ScUCo3Ge [P63mc] was studied in HSE, where its theoretical electronic band gap equals 0.00 eV. Pb4Sn4Se5STe2 [Fmm2] was studied in r²SCAN, where its mean atomic volume equals 29.5 A^3/atom. A neutral N vacancy (next to 2 Ga, 1 Mg and 1 Sn) in MgGaSnN3 [Cc] (calculated in a cell of 36 atoms) was studied in HSE, where its theoretical largest energy gap near the Fermi level equals 2.673 eV and its theoretical ε(lowest unoccupied) − ε(highest occupied) equals 0.000 eV. Within GGA-PBEsol, SnPbGe3Si [Cm] is found to have an electronic DOS in a window of about ±0.4 eV centered on the Fermi energy of 0.102 states/eV per atom and a ΔH_mix relative to SnGe4Si (Cm) and SnPb4Si (Cm) of 48.55 meV per atom. A neutral C interstitial defect in CoCu2Al3 [P3m1] (calculated in a cell of 54 atoms) was studied in r²SCAN, where its greatest distance moved by any host atom equals 0.159 Å. Within GGA-PBEsol, the (100) surface of VFePt2 [Pmmn] (8.6 Å film) (remark: doubtful) is found to have an E_vac − E_F of 5.09 eV. Within PET-MAD-S 1.6+D3(BJ) (machine-learned potential), Cd4HgSeTe4 [Imm2] is found to have an incompressibility of 41 GPa. Within GGA-PBEsol, Ga5P3Sb2 [Imm2] is found to have an incompressibility of 68 GPa.